DFT results

compound, space group, system, functional, calculated smallest direct gap [eV], experiment
α-gallium sesquioxide, -, +1% biaxial strain in the (10-10) plane, HSE06, 4.620, "unstrained Ga2O3 (α (corundum), R-3c): smallest direct gap = 5.3 eV"
rhombohedral magnesium metasilicate (MgSiO3), R32, -, HSE06, 7.395, "MgSiO3 (enstatite, Pbca): band gap = 8.8 eV (300 K, normal-incidence specular reflectance)"
HfTi3O8, P2/m, -, DD-PBE0, 3.489, -
orthorhombic CdZnTe2, Pmc21, +4.5% shear strain between [100] and [001], HSE06, 1.761, -